Computed values

According to PBE0-D3(BJ), the gas-phase reaction Fe(dmp)2 → Fe(dmp) + dmp (dmp: 3-dimethylaminopropyl) (remark: not checked against measurements; a ground state's spin is unsure) has a bond strength as the dissociation enthalpy at T = 298 K of 322.0 kJ/mol and a reaction entropy change at 298 K, 1 bar of 222 J/(mol K).
At the ωB97X-D3(BJ) level, gaseous BF(OH2) (name: aquafluoroboron) (remark: the neutral has a lower form) shows a net Hirshfeld charge on the B atom of 0.05 e, a net Hirshfeld charge on the F atom of -0.09 e and a Hirshfeld charge on the aqua ligand of 0.03 e.
At the LAK on r²SCAN geometries level, an O atom (bonded to 1 Ga and 3 Zn; 3.79 Å from the defect) at interstitial H (charge -1; as a hydroxyl; nearest metals Ga at 2.5 Å, Zn at 2.6 Å, Zn at 2.6 Å, In at 2.6 Å and Zn at 2.7 Å) in amorphous In-Ga-Zn oxide (In:Ga:Zn = 1:1:4) (remark: such values missed their lab check; a learned potential made the glass; it may ionize in a larger cell; metals trap two of the electrons, and in HSE06 such forms are almost never as stable as charge +1; the sign means little, as η is near 1) shows a NQCC C_Q for ¹⁷O of -2.27 MHz.
According to r²SCAN+rVV10, H₂S/a-Al₂O₃ (7.2 F nm⁻²) (coverage 0.90 per nm², intact) (remark: one small patch, and a learned potential made the glass; the surface is metastable, as it has a lower form; a bond of the surface opens) has a Bader charge on the adsorbate (net, positive for electron loss) of 0.06 e and an adsorption-induced change in vacuum level, ΔE_vac of -0.43 eV.
According to r²SCAN+rVV10, TaF₅ on hydroxylated monoclinic ZrO₂(-111) with 4.5 bridging OH per nm² (coverage 0.75 per nm², intact) (remark: a bond of the surface opens) has a shortest F_ads–Zr_surf bond distance of 2.12 Å, a shortest Ta_ads–O_surf bond distance of 2.01 Å, a shortest H···F hydrogen-bond distance (surface O-H donor) of 1.91 Å and a largest Ta-F bond length change, adsorbed minus free molecule of 0.311 Å.
At the r²SCAN level, the B–Te complex (B_Si–Te_Si) in c-silicon (charge 0, Cs but nearly C3v symmetry) shows an average distance between the defect B and its 3 neighbouring Si atoms in a supercell of 64 lattice sites sampled at a single k-point of 2.072 Å and a total magnetic moment (spin contribution) of 1 μ_B.
According to harmonic transition-state theory on r²SCAN+rVV10//rev-vdW-DF2, I–Si bond cleavage in adsorbed SiI on Mo(321), leaving I* and Si* (remark: the same calculation in rev-vdW-DF2 missed its lab check on barriers; the saddle is mainly another motion than the bond's breaking) has a log10 of the rate constant of the forward reaction in s⁻¹ at 200 °C of 11.2, a log10 of the rate constant of the forward reaction in s⁻¹ at 300 °C of 11.4, a log10 of the rate constant of the forward reaction in s⁻¹ at 400 °C of 11.5 and a log10 of the reverse reaction rate per site in s⁻¹ at unit coverages and 300 °C of -10.2.
According to HSE06, rock-salt titanium monocarbide (r2SCAN structure) has a resistivity–mean free path product, constant-λ approximation of 23.6 ×10⁻¹⁶ Ω m².
At the B2GP-PLYP-D3(BJ)//ωB97X-D3(BJ) level, the FeI(CO)₃⁺ + I + 2e⁻ channel in electron ionization of gaseous FeI₂(CO)₃ (remark: not checked against measurements; a ground state's spin is unsure) shows a thermodynamic threshold (T = 0 K) of 9.39 eV.
At the HSE06 ΔSCF level, an O atom (bonded to 4 Al at 1.80 to 2.25 Å; 4.6 Å from the defect's centre; 1.3 Å into the amorphous Al2O3 from the interface) at an O vacancy (charge 0; 0.5 Å into the amorphous SiO2 from the interface) in a stack of amorphous Al2O3 on amorphous SiO2 (remark: atoms' shifts narrowly missed their lab check; one small model of the interface) shows a ΔBE(O 1s) vs. the interior mean of defect-free amorphous Al₂O₃ of -0.01 eV.
At the r²SCAN level, polar orthorhombic (Pca21) HfO2 ((001) film at -2% biaxial strain, uniform polarization reversal with oxygen crossing the cation planes, through Pbcm) (remark: the same calculation in r2SCAN+rVV10 missed its lab check; real films switch at far lower fields) shows a theoretical intrinsic coercivity from the steepest slope of the polarization-reversal path, forward of 18.5 MV/cm and an Ec,int from the path's maximum slope, backward direction of 18.6 MV/cm.
According to PBE0-D3(BJ)//ωB97X-D3(BJ), the gas-phase dissociative ionization e⁻ + AlMe2(OSiH3) → AlMe2 + SiH3O⁺ (rearranged) + 2 e⁻ (remark: not checked against measurements) has a thermodynamic threshold (T = 0 K) of 11.91 eV.
At the B3LYP-D4/C-PCM with 12 explicit outer waters level, the aqueous [Fe(H₃SiO₄)₂(H₂O)₄]⁺ ion (octahedral, sextet, ligand bound by 2 O, protonated at O ×6; ligand, in any protonation state: silicate) shows a ⟨r(Fe–O_lig)⟩ of 1.897 Å, a mean iron–oxygen distance for inner-sphere water ligands of 2.144 Å, a count of donated hydrogen bonds to outer-sphere water of 10 and a number of solute–outer water hydrogen bonds with the solute as acceptor of 5.
According to LAK on r²SCAN geometries, an O atom (bonded to 3 Ga; 3.99 Å from the defect) at interstitial H (charge -1; as a hydroxyl; nearest metals Ga at 2.4 Å, In at 2.5 Å, In at 2.8 Å, Ga at 2.9 Å and Ga at 3.0 Å) in non-crystalline In-Ga oxide of metal composition In:Ga = 1:2 (remark: such values missed their lab check; a learned potential made the glass; it may ionize in a larger cell; metals trap two of the electrons, and in HSE06 such forms are almost never as stable as charge +1) has a NQCC C_Q for ¹⁷O of 3.66 MHz.
According to transition-state theory on optB88-vdW//r²SCAN+rVV10, the reaction Mo(CO)6 → Mo(CO)5* + CO at a full inhibitor layer of butylamine (bound by BuNH2 → C4H11N*; 1.7 per nm²) on amorphous Si3N4 with 4.3 NH2 and 4.3 NH per nm² (1.16 nm² cell, gas at 10 Pa) (remark: not checked against measurements; its edge-sharing tetrahedra may be unusually reactive; one patch of a glass that a learned potential made; the reference layer relaxed to a lower form; the slab has a lower form; with estimated vibrations) has a log10(r_net / s⁻¹) per site at 150 °C, competing reactions neglected of -3.9, a log10(r_net / s⁻¹) per site at 250 °C, competing reactions neglected of -3.2 and a log10(r_net / s⁻¹) per site at 350 °C, competing reactions neglected of -2.6.
According to DD-r²SCAN, Se on O's site in InGaZnO4 (P2/m) (with its cations ordered, on the O site with 2 Ga + 2 Zn neighbours at a mean 2.03 Å, net spin 1 μB at charge +1 and 0 μB at charge 0, in a metastable form at charge 0) (remark: one charge is never the lowest (negative U)) has a mass-weighted lattice relaxation ΔQ between the +1 and 0 charge states of 2.80 amu^½ Å and a largest atom displacement on changing charge state, +1/0 of 0.22 Å.